Calculated properties

transition-state theory on r2SCAN+rVV10 run on bare Ru(0001), bis(ethylcyclopentadienyl)ruthenium adsorbed on a full inhibitor layer of 1,3-diisopropylimidazol-2-ylidene (bound by IiPr → C9H15N2* + ½ H2; 1.9 per nm²), less one molecule per cell,, 1.57 nm² cell (remark: not checked against measurements; with estimated vibrations) finished: k_B T² d ln k_des/dT for molecular desorption at 250 °C = 1.06 eV, base-10 logarithm of the Arrhenius A factor for non-dissociative desorption in s⁻¹ at 250 °C = 18.5, decadic logarithm of the molecular desorption rate constant in s⁻¹ at 150 °C = 5.8, decadic logarithm of the molecular desorption rate constant in s⁻¹ at 250 °C = 8.3, decadic logarithm of the molecular desorption rate constant in s⁻¹ at 350 °C = 9.9
transition-state theory on r2SCAN+rVV10 run on bare amorphous HfO2 surface, bis(cyclopentadienyl)ruthenium adsorbed, simulation cell cross-section 1.19 nm² (remark: one patch of a glass that a learned potential made) finished: k_B T² d ln k_des/dT for molecular desorption at 250 °C = 1.10 eV, base-10 logarithm of the Arrhenius A factor for non-dissociative desorption in s⁻¹ at 250 °C = 16.7, decadic logarithm of the molecular desorption rate constant in s⁻¹ at 150 °C = 3.6, decadic logarithm of the molecular desorption rate constant in s⁻¹ at 250 °C = 6.1, decadic logarithm of the molecular desorption rate constant in s⁻¹ at 350 °C = 7.8, decadic logarithm of the molecular desorption rate constant in s⁻¹ at 450 °C = 9.0